First-principles data

Ba2OTe in P4/nmm
functional: r2SCAN+rVV10
elastic shear modulus: 18 GPa
Young's modulus: 47 GPa